DFT results

| Formula | Case | Method | Remark | Quadrupole coupling constant e²qQ/h for ⁵¹V [MHz] |
|---|---|---|---|---|
| cubic diamond (carbon) | substitutional vanadium dopant, charge 0, spin 1/2, about D2d symmetry, nucleus: V with 12 C at 1.81 to 2.58 Å, part of the defect and with the most spin | DD-PBE0 on HSE06 geometries | not checked against measurements | -6.17 |